Computed values

Crystal; System; Method; Remark; Hafnium 4f7/2 core-electron binding energy shift (ΔCEBE) from the same level in the substrate [eV]
hydroxylated monoclinic HfO2(-111) slab carrying 2.3 terminal OH groups, 2.3 bridging OH groups and 2.3 H2O molecules per square nanometer of surface; "surface Hf atom (bonded to 7 O; 2.0 Å below the adsorbate-free surface's top heavy atom) beside intact adsorbed Hf(NEtMe)4, coverage 0.76 per nm²"; PBEsol ΔSCF on r2SCAN+rVV10 geometries; "its lab check passed, but had no case like this; at best metastable, as a reacted form is lower; a bond of the surface opens; less sure for a transition metal in a compound"; 0.21